Crystal	System	Method	Remark	Core-level Zr 3d5/2 binding-energy shift (relative to Zr bonded to 3 N and 5 C in gaseous ZrCp(NMe2)3) [eV]	Initial-state part of the Zr 3d5/2 shift (relative to Zr bonded to 3 N and 5 C in gaseous ZrCp(NMe2)3) [eV]	Final-state (screening) part of the Zr 3d5/2 shift (relative to Zr bonded to 3 N and 5 C in gaseous ZrCp(NMe2)3) [eV]
hydroxylated monoclinic HfO2(-111) surface (2.3 terminal OH/nm², 2.3 bridging OH/nm²)	Zr atom (in C7H11NZr; bonded to N and 5 C, and to 4 O of the surface) of the adsorbed product of the step O-H* + O-Zr(C5H5)(NMe2)2* → (O)2Zr(C5H5)(NMe2)* + HNMe2 (earlier: ZrCp(NMe2)3 binds at O-H and loses NMe2 as HNMe2), coverage 0.76 per nm²	r2SCAN ΔSCF on r2SCAN+rVV10 geometries	not checked against measurements; the product may have lower forms; less sure for a transition metal in a compound	0.48	1.26	-0.78